Calculated properties

GeSi7 in R3m | DFT (r2SCAN) | formation energy per atom: 0.01 eV/atom